Relaxed structures from a DFT study of the ligand transfer O* + Htfac → O-H* + tfac* (tfac = trifluoroacetylacetonate), which hands tfac to a top Hf atom (originally bonded to 6 O) on bare monoclinic HfO2(-111)

They can include metastable forms and reference structures, such as a clean host or a free molecule. Learned potentials proposed many of the starting structures, and made any amorphous part.

A slab (C5F3H5Hf36O74), relaxed in r2SCAN+rVV10 with the first 36 atoms held:
123
Lattice="11.8704 0 0 -4.9449 11.0328 0 0 0 27.5" pbc="T T F"
O 7.925 3.174 6
O 2.319 6.852 6
O -3.286 10.529 6
O 10.59 0.415 6.448
O 4.985 4.093 6.448
O -0.62 7.771 6.448
O 4.385 0.5 6.553
O -1.22 4.177 6.553
O 5.045 7.855 6.553
O 8.164 0.628 6.949
Hf 9.442 2.306 6.904
O 2.559 4.306 6.949
Hf 3.837 5.984 6.904
O -3.046 7.983 6.949
Hf -1.768 9.662 6.904
O 1.771 1.988 7.136
O 8.036 5.665 7.136
O 2.431 9.343 7.136
Hf 3.791 2.556 7.16
Hf -1.815 6.234 7.16
Hf 4.451 9.911 7.16
Hf 6.25 0.095 7.445
Hf 0.579 0.316 7.425
Hf 0.645 3.773 7.445
Hf 6.844 3.994 7.425
Hf 6.91 7.45 7.445
Hf 1.239 7.671 7.425
O 5.826 2.099 7.943
O 0.221 5.776 7.943
O 6.486 9.454 7.943
O -0.571 2.208 8.154
O 5.695 5.886 8.154
O 0.089 9.564 8.154
O 8.513 3.061 8.492
O 2.908 6.738 8.492
O -2.697 10.416 8.492
O 3.739 2.899 9.127
O -1.869 6.567 9.13
O 4.396 10.259 9.131
O 6.639 0.182 9.498
O 1.03 3.861 9.495
O 7.298 7.532 9.495
O 0.226 0.265 9.733
O 6.493 3.94 9.735
O 0.887 7.619 9.732
Hf 5.492 2.025 10.045
Hf -0.122 5.697 10.031
Hf 6.143 9.382 10.028
O 4.218 0.428 10.195
O -1.397 4.108 10.2
O 4.873 7.788 10.181
Hf -0.285 2.244 10.274
Hf 5.979 5.916 10.269
Hf 0.375 9.595 10.27
Hf 8.534 3.523 10.513
Hf 2.934 7.225 10.495
Hf -2.668 10.893 10.493
O 9.65 1.67 10.585
O 4.041 5.356 10.587
O -1.568 9.021 10.569
Hf 2.774 3.757 10.737
Hf -2.839 7.433 10.737
Hf 8.365 0.087 10.752
O 1.768 1.838 11.037
O 2.426 9.2 11.044
O 8.026 5.506 11.054
O 7.226 1.918 11.294
O 1.615 5.601 11.275
O -3.991 9.272 11.272
O 4.498 2.88 11.632
O -1.088 6.561 11.645
O 5.17 10.23 11.643
O -0.235 2.755 12.272
O 6.02 6.444 12.27
O 0.398 10.054 12.279
O 3.22 7.261 12.614
O -2.372 10.912 12.604
O 8.828 3.563 12.655
O 2.44 3.695 12.836
O -3.18 7.361 12.824
O 8.026 0.011 12.85
Hf 1.424 1.779 13.322
Hf 7.673 5.457 13.324
Hf 1.994 5.7 13.321
Hf -3.594 9.358 13.321
Hf 7.63 2.001 13.401
Hf 2.071 9.151 13.352
O 6.461 3.806 13.53
O 0.235 0.11 13.608
Hf 4.443 3.23 13.62
Hf -1.149 6.908 13.612
O 0.877 7.482 13.642
Hf 5.142 10.583 13.606
O 5.665 1.475 13.767
Hf 5.074 7.172 13.847
Hf -0.533 10.835 13.849
Hf -1.16 3.47 13.879
O 0.093 5.168 13.866
O 6.377 8.826 13.874
O 9.596 1.564 14.138
O 3.836 5.325 14.248
O -1.743 8.953 14.233
O 3.258 1.665 14.314
O -2.351 5.383 14.32
O 3.934 9.04 14.331
O 0.377 2.602 14.761
O 6.55 6.233 14.784
O 0.988 9.981 14.777
O 7.441 2.173 15.775
H 5.942 2.538 15.757
O 5.189 3.191 15.985
F 10.106 3.521 16.407
H 4.197 5.485 16.442
C 7.818 2.967 16.682
C 5.695 4.085 16.812
F 9.642 1.54 17.185
C 9.257 2.804 17.196
C 7.014 3.964 17.229
C 4.751 5.098 17.302
H 5.263 5.892 17.836
H 4.022 4.614 17.96
H 7.406 4.649 17.963
F 9.397 3.288 18.434

A slab (C5F3H5Hf36O74), relaxed in r2SCAN+rVV10 with the first 36 atoms held:
123
Lattice="11.8704 0 0 -4.9449 11.0328 0 0 0 27.5" pbc="T T F"
O 7.925 3.174 6
O 2.319 6.852 6
O -3.286 10.529 6
O 10.59 0.415 6.448
O 4.985 4.093 6.448
O -0.62 7.771 6.448
O 4.385 0.5 6.553
O -1.22 4.177 6.553
O 5.045 7.855 6.553
O 8.164 0.628 6.949
Hf 9.442 2.306 6.904
O 2.559 4.306 6.949
Hf 3.837 5.984 6.904
O -3.046 7.983 6.949
Hf -1.768 9.662 6.904
O 1.771 1.988 7.136
O 8.036 5.665 7.136
O 2.431 9.343 7.136
Hf 3.791 2.556 7.16
Hf -1.815 6.234 7.16
Hf 4.451 9.911 7.16
Hf 6.25 0.095 7.445
Hf 0.579 0.316 7.425
Hf 0.645 3.773 7.445
Hf 6.844 3.994 7.425
Hf 6.91 7.45 7.445
Hf 1.239 7.671 7.425
O 5.826 2.099 7.943
O 0.221 5.776 7.943
O 6.486 9.454 7.943
O -0.571 2.208 8.154
O 5.695 5.886 8.154
O 0.089 9.564 8.154
O 8.513 3.061 8.492
O 2.908 6.738 8.492
O -2.697 10.416 8.492
O 3.734 2.897 9.132
O -1.868 6.564 9.132
O 4.398 10.255 9.128
O 6.634 0.183 9.498
O 1.034 3.858 9.498
O 7.299 7.533 9.496
O 0.227 0.263 9.734
O 6.491 3.942 9.733
O 0.886 7.615 9.733
Hf -0.117 5.695 10.032
Hf 6.146 9.378 10.028
Hf 5.48 2.032 10.05
O 4.215 0.427 10.206
O -1.393 4.107 10.2
O 4.873 7.788 10.182
Hf -0.282 2.242 10.271
Hf 5.978 5.917 10.273
Hf 0.373 9.594 10.267
Hf 8.537 3.53 10.503
Hf 2.935 7.22 10.492
Hf -2.671 10.89 10.499
O 9.65 1.67 10.58
O 4.038 5.357 10.585
O -1.571 9.02 10.564
Hf 8.367 0.086 10.739
Hf -2.837 7.43 10.739
Hf 2.78 3.75 10.758
O 8.028 5.509 11.049
O 2.423 9.201 11.033
O 1.764 1.836 11.051
O 7.227 1.921 11.28
O 1.619 5.595 11.281
O -3.992 9.268 11.278
O -1.084 6.561 11.647
O 5.168 10.23 11.637
O 4.503 2.89 11.651
O -0.245 2.739 12.275
O 6.012 6.429 12.274
O 0.39 10.028 12.282
O 8.829 3.559 12.635
O 3.206 7.283 12.611
O -2.379 10.907 12.611
O 8.023 0.004 12.833
O -3.174 7.356 12.83
O 2.433 3.682 12.864
Hf 1.411 1.778 13.342
Hf 7.674 5.46 13.332
Hf 1.998 5.701 13.325
Hf 2.076 9.135 13.326
Hf -3.599 9.353 13.329
Hf 7.614 2.005 13.357
O 0.224 0.11 13.611
O 6.468 3.798 13.567
Hf -1.145 6.897 13.617
Hf 5.134 10.578 13.598
O 5.665 1.457 13.75
Hf 4.441 3.237 13.674
O 0.875 7.475 13.663
O 0.09 5.153 13.844
Hf -1.18 3.471 13.861
Hf 5.074 7.151 13.867
O 6.364 8.832 13.862
Hf -0.534 10.821 13.851
O 9.529 1.564 14.186
O 3.854 5.341 14.201
O -1.74 8.95 14.238
O 3.249 1.641 14.334
O -2.343 5.361 14.327
O 3.922 9.053 14.346
O 0.325 2.588 14.774
O 6.583 6.259 14.77
O 1.01 9.98 14.778
H 6.483 3.015 15.749
O 7.276 2.388 15.851
O 4.936 3.283 15.95
H 2.767 10.6 16.173
C 6.897 1.408 16.661
H 8.905 0.75 16.784
C 4.68 2.352 16.76
F 2.457 3.18 16.811
C 7.896 0.362 16.913
F 2.737 1.067 17.241
C 5.612 1.397 17.176
C 3.264 2.294 17.362
H 5.324 0.615 17.863
H 2.814 10.953 17.898
F 3.352 2.561 18.684

A slab (C5F3H5Hf36O74), relaxed in r2SCAN+rVV10 with the first 36 atoms held:
123
Lattice="11.8704 0 0 -4.9449 11.0328 0 0 0 27.5" pbc="T T F"
O 7.925 3.174 6
O 2.319 6.852 6
O -3.286 10.529 6
O 10.59 0.415 6.448
O 4.985 4.093 6.448
O -0.62 7.771 6.448
O 4.385 0.5 6.553
O -1.22 4.177 6.553
O 5.045 7.855 6.553
O 8.164 0.628 6.949
Hf 9.442 2.306 6.904
O 2.559 4.306 6.949
Hf 3.837 5.984 6.904
O -3.046 7.983 6.949
Hf -1.768 9.662 6.904
O 1.771 1.988 7.136
O 8.036 5.665 7.136
O 2.431 9.343 7.136
Hf 3.791 2.556 7.16
Hf -1.815 6.234 7.16
Hf 4.451 9.911 7.16
Hf 6.25 0.095 7.445
Hf 0.579 0.316 7.425
Hf 0.645 3.773 7.445
Hf 6.844 3.994 7.425
Hf 6.91 7.45 7.445
Hf 1.239 7.671 7.425
O 5.826 2.099 7.943
O 0.221 5.776 7.943
O 6.486 9.454 7.943
O -0.571 2.208 8.154
O 5.695 5.886 8.154
O 0.089 9.564 8.154
O 8.513 3.061 8.492
O 2.908 6.738 8.492
O -2.697 10.416 8.492
O 3.74 2.898 9.124
O -1.868 6.565 9.129
O 4.395 10.261 9.132
O 6.641 0.183 9.501
O 1.028 3.861 9.495
O 7.297 7.533 9.495
O 0.224 0.264 9.733
O 6.492 3.939 9.736
O 0.888 7.619 9.732
Hf 5.495 2.024 10.042
Hf -0.119 5.697 10.029
Hf 6.139 9.383 10.029
O 4.219 0.426 10.195
O -1.395 4.107 10.207
O 4.871 7.787 10.175
Hf -0.286 2.242 10.276
Hf 5.977 5.917 10.269
Hf 0.377 9.595 10.271
Hf 8.535 3.519 10.515
Hf 2.934 7.225 10.497
Hf -2.669 10.892 10.492
O 9.649 1.67 10.584
O 4.042 5.355 10.589
O -1.569 9.02 10.564
Hf 2.771 3.757 10.731
Hf -2.839 7.437 10.728
Hf 8.365 0.09 10.76
O 1.768 1.837 11.033
O 8.03 5.505 11.048
O 2.426 9.201 11.047
O 7.228 1.924 11.3
O 1.614 5.601 11.277
O -3.994 9.275 11.27
O 4.487 2.871 11.62
O -1.083 6.563 11.64
O 5.167 10.229 11.647
O -0.244 2.734 12.28
O 6.026 6.46 12.267
O 0.392 10.043 12.281
O 3.225 7.258 12.615
O -2.373 10.907 12.604
O 8.838 3.566 12.674
O 2.436 3.69 12.828
O -3.176 7.365 12.811
O 8.025 0.019 12.853
Hf 1.431 1.769 13.313
Hf 7.684 5.463 13.298
Hf 2.012 5.694 13.324
Hf -3.602 9.355 13.321
Hf 7.609 2.02 13.418
Hf 2.076 9.151 13.35
O 6.437 3.824 13.475
O 0.229 0.108 13.604
Hf 4.452 3.221 13.595
Hf -1.138 6.927 13.599
O 0.886 7.479 13.642
Hf 5.135 10.577 13.614
O 5.669 1.47 13.74
Hf -1.138 3.477 13.897
O 0.102 5.172 13.897
Hf 5.079 7.151 13.864
O 6.378 8.823 13.89
Hf -0.529 10.838 13.853
O 9.554 1.544 14.207
O 3.86 5.311 14.223
O -1.746 8.947 14.238
O 3.264 1.659 14.306
O -2.34 5.413 14.32
O 3.935 9.033 14.331
O 0.401 2.599 14.758
O 6.585 6.222 14.772
O 0.991 9.98 14.777
O 7.509 2.652 15.771
H 9.191 2.712 16.002
F 4.876 3.167 16.039
O 9.925 3.349 16.241
C 7.184 3.611 16.513
H -0.594 5.401 16.618
C 9.424 4.417 16.85
C 5.717 3.698 16.964
C 8.072 4.544 17.063
F 5.311 4.926 17.239
C -1.425 5.372 17.325
H -1.849 6.363 17.466
H 7.691 5.401 17.595
F 5.572 2.948 18.068
H -1.023 5.018 18.28
